Computed values

| crystal | case | method | remark | result |
|---|---|---|---|---|
| the reaction Ni(Me-amd)2* + H* → Ni(Me-amd)* + HMe-amd* on Ni-terminated δ-Ni2Si(100) (axes b < a < c) | HMe-amd: N,N'-dimethylacetamidine, Me-amd: N,N'-dimethylacetamidinate | r2SCAN+rVV10//rev-vdW-DF2 | this method puts whole depositions too far uphill | reaction energy with each species adsorbed separately -0.53 eV |
| CHCCHCCHCO* → CHCCHCCH* + CO* on Ru(0001) | - | optB88-vdW//rev-vdW-DF2 | not checked against measurements | reaction energy with each species adsorbed separately -0.19 eV |
| reaction CH₂CHCHCH₂O* + O* → CH₂CHCHCHO* + OH* on the Rh(111) surface | - | RPBE//rev-vdW-DF2 | not checked against measurements | reaction energy with each species adsorbed separately -0.24 eV |
| bare Mo(110) | reaction OctPO3H2 → C8H18O3P* + H* (by O-H scission; OctPO3H2 = octylphosphonic acid), 1.54 nm² cell | rev-vdW-DF2//r2SCAN+rVV10 | not checked against measurements | reaction energy before product desorption, relative to the separated reactants, with the surface annealed -3.74 eV |